Simulation summary

When BaAl2S4 (barium aluminum sulfide) (Cccm, no. 66) is calculated with r2SCAN, the energy of formation is -1.74 eV per atom.

When RbB2F7 (C2, no. 5) is calculated with r²SCAN+rVV10, the volume is 15.1 Å³ per atom.